1. polar orthorhombic HfO2 (Pca2_1), Al-Ti pair (Al_{Hf}–Ti_{Hf}), charge 0, spin 1/2, about C1 symmetry, nucleus: Ti with 7 O at 1.84 to 2.70 Å, part of the defect, 2.7 Å from the atom with the most spin: HSE06 (remark: transition-metal guests' couplings missed their lab check; a lower, rearranged state exists; the electron may be partly the host's own) principal value of A(⁴⁷Ti) with the smallest magnitude 0.87 MHz, principal value of A(⁴⁷Ti) with the second-largest magnitude 1.11 MHz, principal titanium-47 hyperfine parameter of greatest magnitude 1.12 MHz, core-polarization contribution to the ⁴⁷Ti isotropic hyperfine coupling -0.32 MHz
2. antiferrodistortive SrTiO3, Ni substitutional on Ti, charge -1, spin 1/2, about C1 symmetry, nucleus: Ti with 6 O at 1.84 to 2.04 Å, 3.88 Å from the atom with the most spin, mean of 2 alike: HSE06 (remark: hardly checked against measurements for such a metal; some of the distortion may be the host's own) principal value of A(⁴⁷Ti) with the smallest magnitude -5.90 MHz, principal value of A(⁴⁷Ti) with the second-largest magnitude -5.95 MHz, principal titanium-47 hyperfine parameter of greatest magnitude -8.76 MHz, core-polarization contribution to the ⁴⁷Ti isotropic hyperfine coupling 0.90 MHz
3. beta-Si3N4 (P6_3/m), P-Ti pair (P_{Si}–Ti_{Si}), charge 0, spin 1/2, about C1 symmetry, nucleus: Ti with 4 N at 1.91 to 1.98 Å, part of the defect and with the most spin: HSE06 (remark: transition-metal guests' couplings missed their lab check; much of the isotropic part may be the PAW potential's error; the orbital term is left out, and may be large) principal value of A(⁴⁷Ti) with the smallest magnitude 3.29 MHz, principal value of A(⁴⁷Ti) with the second-largest magnitude 38.1 MHz, principal titanium-47 hyperfine parameter of greatest magnitude 53.3 MHz, core-polarization contribution to the ⁴⁷Ti isotropic hyperfine coupling 51.8 MHz
4. anatase TiO2 (I4_1/amd), Ni substitutional on Ti, charge -2, spin 1, about D2d symmetry, nucleus: Ti with 6 O at 1.86 to 2.03 Å, 2.99 Å from the atom with the most spin, mean of 4 alike: HSE06 (remark: hardly checked against measurements for such a metal) principal value of A(⁴⁷Ti) with the smallest magnitude -0.01 MHz, principal value of A(⁴⁷Ti) with the second-largest magnitude 0.38 MHz, principal titanium-47 hyperfine parameter of greatest magnitude 0.60 MHz, core-polarization contribution to the ⁴⁷Ti isotropic hyperfine coupling 0.03 MHz
5. 4H-SiC, S-Ti pair (S_{C}–Ti_{Si}), 4H polytype, charge 0, spin 1, on the quasi-cubic site of C and the quasi-cubic site of Si, about C3v symmetry, nucleus: Ti with 4 C at 2.05 to 2.50 Å and 1 S at 2.31 Å, part of the defect and with the most spin: HSE06 (remark: transition-metal guests' couplings missed their lab check; much of the isotropic part may be the PAW potential's error; the orbital term is left out, and may be large) principal value of A(⁴⁷Ti) with the smallest magnitude 15.3 MHz, principal value of A(⁴⁷Ti) with the second-largest magnitude 29.3 MHz, principal titanium-47 hyperfine parameter of greatest magnitude 29.3 MHz, core-polarization contribution to the ⁴⁷Ti isotropic hyperfine coupling 32.8 MHz